Mo<sub>3</sub>VSe<sub>4</sub>Te<sub>4</sub> in Cm, +1% uniaxial strain along [100], other dimensions held
functional: r2SCAN+rVV10
mean distance to the nearest neighbour: 2.583 Å
shortest distance from Se to its first shell of neighbours: 2.494 Å
longest distance from Se to its first shell of neighbours: 2.544 Å

orthorhombic ZnGeN2 in Pna21, +1% biaxial strain in the (001) plane, other dimensions held
functional: PBE
mean distance to the nearest neighbour: 1.937 Å
shortest distance from N to its first shell of neighbours: 1.891 Å
longest distance from N to its first shell of neighbours: 2.087 Å

gallium monotelluride (GaTe), freestanding sheet, +1% biaxial strain in its plane
functional: PBEsol
mean distance to the nearest neighbour: 2.550 Å
height between the outermost atoms: 5.402 Å
shortest distance from Ga to its first shell of neighbours: 2.430 Å
longest distance from Ga to its first shell of neighbours: 2.688 Å

titanium(III) nitride (TiN), on the lattice of ZrN
functional: LDA
mean distance to the nearest neighbour: 2.265 Å
mean distance from the Ti site to its 6 nearest neighbours: 2.265 Å

Li<sub>2</sub>VBiO<sub>6</sub> in R3, on the lattice of Li2NbBiO6
functional: PBEsol
mean distance to the nearest neighbour: 1.941 Å
mean distance from the V site to its 6 nearest neighbours: 1.920 Å

ordered CdS<sub>0.5</sub>Se<sub>0.5</sub>, freestanding sheet
functional: PBEsol
mean distance to the nearest neighbour: 2.663 Å
height between the outermost atoms: 3.128 Å
lattice constant a: 3.790 Å
mean distance from the Cd site to its 3 nearest neighbours: 2.697 Å

cupric tungstate (CuWO<sub>4</sub>) in P-1, +3% biaxial strain in the (010) plane, other dimensions held
functional: PBE
mean distance to the nearest neighbour: 1.885 Å
shortest distance from Cu to its first shell of neighbours: 1.959 Å
longest distance from Cu to its first shell of neighbours: 2.072 Å

ordered In<sub>0.2</sub>Ga<sub>0.8</sub>As in I-4m2, -3% biaxial strain in the (110) plane, other dimensions held
functional: PBEsol
mean distance to the nearest neighbour: 2.425 Å
shortest distance from In to its first shell of neighbours: 2.550 Å
longest distance from In to its first shell of neighbours: 2.550 Å

CaMgTe<sub>2</sub> in P3m1, +3.6% biaxial strain in the (0001) plane, other dimensions held
functional: PBEsol
mean distance to the nearest neighbour: 2.905 Å
shortest distance from Mg to its first shell of neighbours: 2.820 Å
longest distance from Mg to its first shell of neighbours: 2.947 Å

ordered RbBr<sub>0.5</sub>I<sub>0.5</sub> in P4/mmm, on the lattice of Cs2BrI
functional: PBEsol
mean distance to the nearest neighbour: 3.725 Å
mean distance from the Rb site to its 6 nearest neighbours: 3.726 Å

cubic Ca3AsBr3 in Pm-3m, cubic, on the lattice of Ca3AsCl3
functional: PBEsol
mean distance to the nearest neighbour: 2.846 Å
mean distance from the Br site to its 4 nearest neighbours: 2.846 Å

ordered Zr<sub>0.5</sub>Ti<sub>0.5</sub>Si in Pmn2<sub>1</sub>, +1% biaxial strain in the (001) plane, other dimensions held
functional: PBE
mean distance to the nearest neighbour: 2.561 Å
shortest distance from Si to its first shell of neighbours: 2.460 Å
longest distance from Si to its first shell of neighbours: 2.965 Å

ZrSnSe<sub>4</sub>, freestanding sheet, +1.6% biaxial strain in its plane
functional: PBEsol
mean distance to the nearest neighbour: 2.694 Å
height between the outermost atoms: 3.140 Å
shortest distance from Se to its first shell of neighbours: 2.684 Å
longest distance from Se to its first shell of neighbours: 2.796 Å

cubic lutetium dihydride, -3% biaxial strain in the (001) plane, other dimensions held
functional: r2SCAN
mean distance to the nearest neighbour: 2.124 Å
shortest distance from H to its first shell of neighbours: 2.124 Å
longest distance from H to its first shell of neighbours: 2.124 Å

Sr<sub>2</sub>HfSnO<sub>6</sub> in I4/m, on the lattice of Sr2RuSnO6
functional: PBEsol
mean distance to the nearest neighbour: 2.125 Å
mean distance from the Hf site to its 6 nearest neighbours: 2.030 Å

Cd2Sn2STe3 in Pmmm, on the lattice of Ge2Sn2STe3
functional: PBEsol
mean distance to the nearest neighbour: 2.911 Å
mean distance from the Cd site to its 6 nearest neighbours: 2.983 Å

dithallium oxide (Tl<sub>2</sub>O), freestanding sheet, -3% biaxial strain in its plane
functional: r2SCAN
mean distance to the nearest neighbour: 2.514 Å
height between the outermost atoms: 3.117 Å
shortest distance from Tl to its first shell of neighbours: 2.514 Å
longest distance from Tl to its first shell of neighbours: 2.514 Å

titanium(IV) oxide-II in Pbcn, -3% uniaxial strain along [010], other dimensions held
functional: PBE
mean distance to the nearest neighbour: 1.873 Å
shortest distance from Ti to its first shell of neighbours: 1.873 Å
longest distance from Ti to its first shell of neighbours: 2.077 Å

W5Ge3Si7 in Fmm2, +2.25% biaxial strain in the (001) plane, other dimensions held
functional: PBE
mean distance to the nearest neighbour: 2.629 Å
shortest distance from Ge to its first shell of neighbours: 2.608 Å
longest distance from Ge to its first shell of neighbours: 2.772 Å

Sr<sub>3</sub>O<sub>2</sub>Se in P-3m1, on the lattice of Sr3O2S
functional: PBEsol
mean distance to the nearest neighbour: 2.658 Å
mean distance from the Se site to its 6 nearest neighbours: 2.937 Å

Ge<sub>2</sub>BiSb<sub>3</sub>Te<sub>8</sub>, freestanding sheet, +1.5% biaxial strain in its plane
functional: r2SCAN
mean distance to the nearest neighbour: 2.967 Å
height between the outermost atoms: 11.10 Å
shortest distance from Bi to its first shell of neighbours: 3.098 Å
longest distance from Bi to its first shell of neighbours: 3.209 Å

Ga<sub>2</sub>Se<sub>2</sub>Te, freestanding sheet, on the lattice of Sb2Se2Te
functional: PBE
mean distance to the nearest neighbour: 2.741 Å
height between the outermost atoms: 5.924 Å
mean distance from the Ga site to its 6 nearest neighbours: 2.821 Å

ordered Hf<sub>0.25</sub>Ti<sub>0.25</sub>Zr<sub>0.5</sub>O<sub>2</sub> in I-42m, +2.25% biaxial strain in the (001) plane, other dimensions held
functional: r2SCAN
mean distance to the nearest neighbour: 2.003 Å
shortest distance from Zr to its first shell of neighbours: 2.081 Å
longest distance from Zr to its first shell of neighbours: 2.081 Å

Hg<sub>4</sub>GaVO<sub>8</sub> in F222, +5.4% shear strain between [001] and [010]
functional: PBE+D3(BJ)
mean distance to the nearest neighbour: 1.887 Å
shortest distance from O to its first shell of neighbours: 1.720 Å
longest distance from O to its first shell of neighbours: 2.075 Å